{"formula": "IrGeP", "sg": "Pmn21", "xc": "mBEEF", "ΔE_f [eV atom⁻¹]": -0.5}
{"formula": "NbSeS", "sg": "P3m1", "case": "1 + 1 superlattice", "xc": "rev-vdW-DF2", "N(E) within ~0.4 eV of E_F [states/eV per atom]": 0.539}